Simulation summary

DFT-PBEsol predicts that Cd₃Be₂S₃Te₂ [I-4m2] has a compression modulus of 60 GPa. HSEsol gives Ta2IrAl3 [P63/mmc] a density of states within about 0.4 eV of the Fermi energy of 0.391 states/eV per atom. DFT-r2SCAN predicts that Ti4RhCo3 [P4/mmm] has a density of states within about 0.2 eV of the Fermi energy of 0.758 states/eV per atom, a spin polarization near EF of 58.40 % and a largest atomic spin magnetic moment of 1.462 Bohr magnetons. HISS gives Ge₃STe₂ [Cm] an atomic volume of 26 Å³/atom.